| formula | space group | method | result |
|---|---|---|---|
| Ca3AuSi3 | C2/m | DFT (r2SCAN) | interband imaginary permittivity ε″ at 3 eV 13; interband imaginary permittivity ε″ at 5 eV 6.4 |
| ZrMnNiAl5 | I4mm | DFT (r2SCAN) | interband imaginary permittivity ε″ at 0.5 eV 30; interband imaginary permittivity ε″ at 0.75 eV 29; interband imaginary permittivity ε″ at 1 eV 35; interband imaginary permittivity ε″ at 1.25 eV 32; interband imaginary permittivity ε″ at 1.5 eV 27; interband imaginary permittivity ε″ at 2 eV 22 |
| SrCu | Pnma | DFT (r2SCAN) | interband imaginary permittivity ε″ at 0.5 eV 38; interband imaginary permittivity ε″ at 0.75 eV 59; interband imaginary permittivity ε″ at 1 eV 30; interband imaginary permittivity ε″ at 1.25 eV 22; interband imaginary permittivity ε″ at 1.5 eV 17; interband imaginary permittivity ε″ at 2 eV 8.7 |
| Sc3Cu2Ag3 | P-62m | DFT (r2SCAN) | interband imaginary permittivity ε″ at 0.5 eV 79; interband imaginary permittivity ε″ at 0.75 eV 62; interband imaginary permittivity ε″ at 1 eV 46; interband imaginary permittivity ε″ at 1.25 eV 23; interband imaginary permittivity ε″ at 1.5 eV 14; interband imaginary permittivity ε″ at 2 eV 17 |